Computed values

crystal & system & method & remark & result \\
\hline
missing oxygen atom near the interface of o-Hf$_{0.5}$Zr$_{0.5}$O$_{2}$(100) on a-Al$_{2}$O$_{3}$ & distance from interface 1 into the amorphous Al$_{2}$O$_{3}$: 0.0 Å & HISS & one site in one model; a lower structure may be missing; the same calculation in HSE06 missed its lab check & trap level E$_{t}$(+2/+1) referenced to E$_{V}$ of orthorhombic Hf$_{0.5}$Zr$_{0.5}$O$_{2}$ 4.88 eV \\
O interstitial near the o-Hf$_{0.5}$Zr$_{0.5}$O$_{2}$(100)/a-SiO$_{2}$ interface & 1.6 Å into the orthorhombic Hf0.5Zr0.5O2 from interface 2, bonded to 2 Hf + 1 O + 1 Zr at charge +2, bonded to 1 Hf + 2 Zr at charge -2 & HISS & one site in one model; includes a wider rearrangement of the stack; the defect moves or rebonds away from this site; the same calculation in HSE06 missed its lab check & trap level E$_{t}$(0/-2) referenced to E$_{V}$ of orthorhombic Hf$_{0.5}$Zr$_{0.5}$O$_{2}$ 2.67 eV \\